Simulation summary

## MoW<sub>3</sub>Se<sub>8</sub> (space group P-6m2), +2% uniaxial deformation along [11-20]
r2SCAN+rVV10 results
hole mass (harmonic mean over directions): 0.846 m_e

## SnHfGe<sub>2</sub>O<sub>8</sub> (space group Cmm2), ε<sub>biax</sub> = +2.4% in the (010) plane, all other strains zero
DFT (PBEsol) results
hole mass (harmonic mean over directions): 1.683 m_e
energy relative to the unstrained cell: 21.29 meV/atom
mean in-plane stress, positive in tension: 12.80 GPa

## Zn<sub>2</sub>Na<sub>2</sub>CSe (space group P4mm)
DFT (PBEsol) results
hole mass (harmonic mean over directions): 0.777 m_e
shear modulus (Hill average): 23.08 GPa
Young's modulus (Hill average): 54.73 GPa
elastic constant C11: 103.6 GPa
elastic constant C12: 36.42 GPa

## WTiO<sub>5</sub> (space group Pmc2<sub>1</sub>)
DFT (PBE) results
remark: doubtful
hole mass (harmonic mean over directions): 3.918 m_e

## sinoite (Si<sub>2</sub>N<sub>2</sub>O), -2.4% uniaxial deformation along [100]
DFT (PBE) results
remark: doubtful
hole mass (harmonic mean over directions): 3.103 m_e

## NbTaLiNaO<sub>6</sub> (space group R3)
DFT (PBE) results
hole mass (harmonic mean over directions): 2.954 m_e

## Ca<sub>5</sub>As<sub>3</sub>H (space group P6<sub>3</sub>/mcm)
DFT-LDA results
remark: doubtful: the gap is so narrow that the bands may be inverted
hole mass (harmonic mean over directions): 0.163 m_e

## GaInAg<sub>2</sub>S<sub>4</sub> (space group I-4), strained +1.8% in shear between [001] and [100]
DFT (PBE) results
hole mass (harmonic mean over directions): 0.318 m_e
energy relative to the unstrained cell: 0.577 meV/atom
shear stress: 0.445 GPa

## ZrHfO<sub>4</sub> (space group R-3m)
r2SCAN meta-GGA results
hole mass (harmonic mean over directions): 0.713 m_e

## BaPbZr2O6 (space group Pmm2), +0.8% uniaxial strain along [001]
DFT (PBE) results
remark: doubtful
hole mass (harmonic mean over directions): 1.764 m_e

## GeP, nanosheet, biaxial in-plane strain ε = -1.2%
PW91 results
remark: doubtful
hole mass (harmonic mean over directions): 0.357 m_e

## Al<sub>2</sub>Ga<sub>3</sub>N<sub>5</sub> (space group R3m), ε<sub>biax</sub> = +1.5% in the (0001) plane, all other strains zero
DFT (PBEsol) results
hole mass (harmonic mean over directions): 0.528 m_e
energy relative to the unstrained cell: 7.346 meV/atom
mean in-plane stress, positive in tension: 7.019 GPa